DFT results

| formula | system | theory | remark | result |
|---|---|---|---|---|
| a shorted capacitor of polar (Pca21) Hf0.5Zr0.5O2 (001) between W(110) electrodes | 8 cation planes thick, ordered alloy, bcc W strained to fit the film, abrupt single-domain model, polarization counted from cubic fluorite, with Hf in place of all the outermost cations at its top interface, polarized toward the top interface, at the interface that the polarization points toward | r2SCAN+rVV10 | not checked against measurements | areal density of O(film)–W(electrode) contacts 8.8 per nm²; d_min(O_film–W_electrode) 2.03 angstrom; mean interfacial bond length between film O and electrode W 2.10 angstrom; areal density of Hf(film)–W(electrode) contacts 30.3 per nm²; d_min(Hf_film–W_electrode) 2.82 angstrom; mean interfacial bond length between film Hf and electrode W 3.27 angstrom |
| shorted FeCAP made of (001)-oriented Pca21 HfO2 and W(110) electrodes | 8 cation planes thick, bcc W strained to fit the film, abrupt single-domain model, polarization counted from cubic fluorite, with 1/2 O removed and 1/2 N added for each outermost cation at its top interface, polarized away from the top interface, at the interface that the polarization points away from | r2SCAN+rVV10 | not checked against measurements | areal density of O(film)–W(electrode) contacts 8.9 per nm²; d_min(O_film–W_electrode) 2.05 angstrom; mean interfacial bond length between film O and electrode W 2.16 angstrom; areal density of N(film)–W(electrode) contacts 11.5 per nm²; d_min(N_film–W_electrode) 2.06 angstrom; mean interfacial bond length between film N and electrode W 2.13 angstrom |
| short-circuited WN(0001)/Zn0.67Mg0.33O(0001)/WN(0001) capacitor with a wurtzite film and W-terminated electrodes | 8 cation planes thick, ordered alloy with zigzag chains of the rarer cation, NiAs-type WN strained to fit the film, single domain, at the interface that the polarization points toward | r2SCAN+rVV10 | not checked against measurements; an interface reacted; the film reconstructed here | areal density of O(film)–W(electrode) contacts 11.0 per nm²; d_min(O_film–W_electrode) 2.09 angstrom; mean interfacial bond length between film O and electrode W 2.12 angstrom; areal density of Zn(film)–W(electrode) contacts 22.0 per nm²; d_min(Zn_film–W_electrode) 2.62 angstrom; mean interfacial bond length between film Zn and electrode W 2.87 angstrom |